Computed values

r2SCAN run on La2NiAl4Ge2 (space group I4/mmm), (101) surface, 12.4 Å film finished: N(E) within ~0.2 eV of E_F = 0.364 states/eV per atom